DFT results

compound, symmetry, case, functional, remark, result
monoclinic ZrO2, P21/c, "vanadium (V, which isn't a vacancy) on Zr's site", DD-RSH-CAM, -, "V–O nearest-neighbour bond length for charge +1 1.67 Å; Δr(V) from the lattice site, q = +1 0.24 Å; V–O nearest-neighbour bond length for charge 0 1.72 Å; Δr(V) from the lattice site, q = 0 0.27 Å; V–O nearest-neighbour bond length for charge -1 2.02 Å; Δr(V) from the lattice site, q = -1 0.07 Å"
cubic Y2O3, Ia-3, "vanadium (V, which isn't a vacancy) on Y's site, on the 24d site with 6 O neighbours at a mean 2.28 Å", r2SCAN, this charge state isn't settled, "V–O nearest-neighbour bond length for charge +3 1.76 Å; Δr(V) from the lattice site, q = +3 0.23 Å"
hexagonal La2O3, P-3m1, "vanadium (V, which isn't a vacancy) on La's site", r2SCAN, -, "V–O nearest-neighbour bond length for charge +2 1.72 Å; Δr(V) from the lattice site, q = +2 0.80 Å; V–O nearest-neighbour bond length for charge +1 1.77 Å; Δr(V) from the lattice site, q = +1 0.74 Å; V–O nearest-neighbour bond length for charge 0 1.91 Å; Δr(V) from the lattice site, q = 0 0.66 Å"
wurtzite beryllia, P6_3mc, Be-site vanadium, r2SCAN, -, "V–O nearest-neighbour bond length for charge -2 1.98 Å; Δr(V) from the lattice site, q = -2 0.16 Å; V–O nearest-neighbour bond length for charge -3 1.98 Å; Δr(V) from the lattice site, q = -3 0.18 Å"
sinoite (disilicon dinitride oxide), -, Si-site vanadium, r2SCAN, -, "V–O nearest-neighbour bond length for charge 0 1.77 Å; Δr(V) from the lattice site, q = 0 0.10 Å; V–O nearest-neighbour bond length for charge -1 1.83 Å; Δr(V) from the lattice site, q = -1 0.18 Å; V–O nearest-neighbour bond length for charge -2 1.89 Å; Δr(V) from the lattice site, q = -2 0.36 Å"
cubic indium(III) oxide, -, "In-site vanadium, 24d site, 6-fold O coordination, mean distance 2.19 Å", DD-RSH-CAM, -, "V–O nearest-neighbour bond length for charge +2 1.73 Å; Δr(V) from the lattice site, q = +2 0.15 Å; V–O nearest-neighbour bond length for charge +1 1.88 Å; Δr(V) from the lattice site, q = +1 0.04 Å; V–O nearest-neighbour bond length for charge 0 2.03 Å; Δr(V) from the lattice site, q = 0 0.01 Å"